[LAK on r²SCAN geometries] manganese-doped SiGe (F-43m) with a dopant concentration of 7.3×10²⁰ atoms/cm³ (3.12% of the silicon replaced), ordered-alloy model without spin-orbit coupling, periodic arrangement of neutral dopant atoms, undoped bulk r2SCAN cell dimensions (remark: not checked against measurements; its carriers are neither clearly free nor bound): energy of the conduction valley at L relative to the band edge (undoped host) = 0.451 eV, change on doping in the energy of the conduction valley at L relative to the band edge = 0.028 eV
[TASK on r²SCAN geometries] phosphorus-doped GaAs (F-43m) with a dopant concentration of 3.4×10²⁰ atoms/cm³ (1.56% of the arsenic replaced), non-SOC calculation, ordered array of neutral impurities, host at its undoped r2SCAN lattice constants (remark: not checked against measurements): energy of the conduction valley at L relative to the band edge (undoped host) = 0.338 eV, change on doping in the energy of the conduction valley at L relative to the band edge = -0.005 eV
[TASK on r²SCAN geometries] GaAs (space group F-43m) doped with P to 1.4×10²¹ cm⁻³ (6.25% substitution of As), non-SOC calculation, ordered array of neutral impurities, host at its undoped r2SCAN lattice constants (remark: not checked against measurements): energy of the conduction valley at L relative to the band edge (undoped host) = 0.340 eV, change on doping in the energy of the conduction valley at L relative to the band edge = -0.021 eV
[HSE06 on r²SCAN geometries] tin-doped GaAs (F-43m) with a dopant concentration of 6.9×10²⁰ atoms/cm³ (3.12% of the arsenic replaced), non-SOC calculation, ordered array of neutral impurities, host at its undoped r2SCAN lattice constants (remark: not checked against measurements): energy of the conduction valley at L relative to the band edge (undoped host) = 0.411 eV, change on doping in the energy of the conduction valley at L relative to the band edge = -0.017 eV
[r²SCAN] germanium-doped GaP (F-43m) with a dopant concentration of 7.7×10²⁰ atoms/cm³ (3.12% of the gallium replaced), non-SOC calculation, ordered array of neutral impurities, host at its undoped r2SCAN lattice constants (remark: not checked against measurements; its carriers are neither clearly free nor bound): energy of the conduction valley at L relative to the band edge (undoped host) = 0.184 eV, energy of the conduction valley at Γ relative to the band edge (undoped host) = 0.486 eV
[r²SCAN] GaSb (space group F-43m) doped with Si to 1.1×10²¹ cm⁻³ (6.25% substitution of Sb), ordered neutral dopants, r2SCAN+rVV10 lattice parameters of the pristine host, spin-orbit coupling neglected (remark: not checked against measurements): energy of the conduction valley at L relative to the band edge (undoped host) = 0.195 eV, change on doping in the energy of the conduction valley at L relative to the band edge = -0.020 eV, energy of the conduction valley at 0.81 of the way from Γ to X relative to the band edge (undoped host) = 0.559 eV, change on doping in the energy of the conduction valley at 0.81 of the way from Γ to X relative to the band edge = -0.030 eV
[r²SCAN] GaAs (F-43m) with Hg on 6.25% of the Ga sites (1.4×10²¹ cm⁻³), periodic array of neutral dopants, at the undoped r2SCAN lattice, no spin-orbit coupling (remark: not checked against measurements): energy of the conduction valley at L relative to the band edge (undoped host) = 0.411 eV, change on doping in the energy of the conduction valley at L relative to the band edge = 0.021 eV
[LAK on r²SCAN geometries] GaP (space group F-43m) doped with Sn to 1.5×10²¹ cm⁻³ (6.25% substitution of Ga), non-SOC calculation, ordered array of neutral impurities, host at its undoped r2SCAN lattice constants (remark: not checked against measurements): energy of the conduction valley at L relative to the band edge (undoped host) = 0.234 eV, change on doping in the energy of the conduction valley at L relative to the band edge = 0.006 eV, energy of the conduction valley at Γ relative to the band edge (undoped host) = 0.657 eV, change on doping in the energy of the conduction valley at Γ relative to the band edge = -0.014 eV
[LAK on r²SCAN geometries] GaSb (space group F-43m) doped with Be to 1.1×10²¹ cm⁻³ (6.25% substitution of Ga), ordered neutral dopants, r2SCAN+rVV10 lattice parameters of the pristine host, spin-orbit coupling neglected (remark: not checked against measurements): energy of the conduction valley at L relative to the band edge (undoped host) = 0.132 eV, change on doping in the energy of the conduction valley at L relative to the band edge = -0.059 eV, energy of the conduction valley at 0.81 of the way from Γ to X relative to the band edge (undoped host) = 0.467 eV, change on doping in the energy of the conduction valley at 0.81 of the way from Γ to X relative to the band edge = -0.087 eV
[r²SCAN] sulfur-doped SiGe (F-43m) with a dopant concentration of 7.3×10²⁰ atoms/cm³ (3.12% of the silicon replaced), ordered alloy, periodic neutral dopants on -43m-symmetry sites, pristine r2SCAN cell, no SOC (remark: not checked against measurements; another form is close in energy, and other methods may prefer it; its carriers are neither clearly free nor bound): energy of the conduction valley at L relative to the band edge (undoped host) = 0.421 eV
[TASK on r²SCAN geometries] ZnTe (space group F-43m) doped with P to 1.1×10²¹ cm⁻³ (6.25% substitution of Te), ordered neutral dopants, r2SCAN+rVV10 lattice parameters of the pristine host, spin-orbit coupling neglected (remark: not checked against measurements): energy of the conduction valley at L relative to the band edge (undoped host) = 0.263 eV, change on doping in the energy of the conduction valley at L relative to the band edge = 0.024 eV
[LAK on r²SCAN geometries] germanium-doped GaSb (F-43m) with a dopant concentration of 2.7×10²⁰ atoms/cm³ (1.56% of the gallium replaced), ordered neutral dopants, r2SCAN+rVV10 lattice parameters of the pristine host, spin-orbit coupling neglected (remark: not checked against measurements): energy of the conduction valley at L relative to the band edge (undoped host) = 0.129 eV, energy of the conduction valley at 0.81 of the way from Γ to X relative to the band edge (undoped host) = 0.464 eV